When trigonal Cd2HgZn3Se6 (P3m1, trigonal) is calculated with r²SCAN, the softest optical mode frequency at q = 0 (negative if unstable) is 19.81 cm-1, the mean κ_lat (T = 300 K) is 1.945 W/mK, the lattice thermal conductivity perpendicular to the c axis at room temperature is 2.402 W/mK and the lattice thermal conductivity (κxx + κyy + κzz)/3 at room temperature with one isotope per element is 1.983 W/mK.
We ran PBEsol on orthorhombic In3AlPAs3 (Pmm2, orthorhombic) (under 1 GPa pressure) and found that its softest optical mode frequency at q = 0 (negative if unstable) is 43.06 cm-1.
We ran GFN1-xTB (tight binding) on trigonal WNb3SSe7 (P3m1, trigonal) (remark: doubtful: it relaxed to a cell whose proportions differ from the given one's by over 8%) and found that its softest optical mode frequency at q = 0 (negative if unstable) is -34.19 cm-1.
We ran optB88-vdW on orthorhombic AgHSe (Aem2, orthorhombic) and found that its softest optical mode frequency at q = 0 (negative if unstable) is 48.12 cm-1.
When SnMo3Se8 (R-3) is calculated with r²SCAN, the softest optical mode frequency at q = 0 (negative if unstable) is 61.89 cm-1.
When tetragonal Sc4Au6LiCu (I4mm, tetragonal) is calculated with r²SCAN, the softest optical mode frequency at q = 0 (negative if unstable) is 38.89 cm-1.
We ran PBEsol on monoclinic Ge7C (Pm, monoclinic) and found that its softest optical mode frequency at q = 0 (negative if unstable) is 47.46 cm-1.
When rhombohedral KBiTe2 (R-3m, rhombohedral) is calculated with r²SCAN, the softest optical mode frequency at q = 0 (negative if unstable) is 59.53 cm-1, the mean κ_lat (T = 300 K) is 1.565 W/mK, the lattice thermal conductivity perpendicular to the c axis at room temperature is 1.796 W/mK, the lattice thermal conductivity κL along c at room temperature is 1.103 W/mK and the lattice thermal conductivity (κxx + κyy + κzz)/3 at room temperature with one isotope per element is 1.574 W/mK.
We ran PBEsol on rhombohedral BaSrPCl (R3m, rhombohedral) and found that its softest optical mode frequency at q = 0 (negative if unstable) is 86.59 cm-1.
We ran SevenNet-0 (machine-learned potential) on SrRuP (P4/nmm) (-2.4% biaxial strain in the (001) plane, other dimensions held) and found that its softest optical mode frequency at q = 0 (negative if unstable) is 71.88 cm-1.
When monoclinic CaPtAs2O8 (C2/m, monoclinic) ((001) biaxial strain, ε = +2%) is calculated with r²SCAN, the softest optical mode frequency at q = 0 (negative if unstable) is 75.56 cm-1, the mean electronic dielectric constant ε∞ is 3.991 and the mean long-wavelength refractive index is 1.998.
When rhombohedral Rb2AuF (R-3m, rhombohedral) is calculated with GAM, the softest optical mode frequency at q = 0 (negative if unstable) is 53.44 cm-1, the mean electronic dielectric constant ε∞ is 3.242, the mean long-wavelength refractive index is 1.800 and the birefringence Δn (ne − no) is -0.173.
We ran r²SCAN on Cd2Hg2Se3Te (P3m1) and found that its softest optical mode frequency at q = 0 (negative if unstable) is 18.28 cm-1.
We ran r²SCAN on tetragonal Hf5Co3 (P4/mmm, tetragonal) and found that its softest optical mode frequency at q = 0 (negative if unstable) is 49.90 cm-1.
We ran PET-OMat-S (machine-learned potential) on KLiO (P4/nmm) and found that its softest optical mode frequency at q = 0 (negative if unstable) is 119.8 cm-1.
When InAl2P2Sb (Imm2) is calculated with r²SCAN, the softest optical mode frequency at q = 0 (negative if unstable) is 69.08 cm-1, the mean κ_lat (T = 300 K) is 24.36 W/mK and the lattice thermal conductivity (κxx + κyy + κzz)/3 at room temperature with one isotope per element is 24.52 W/mK.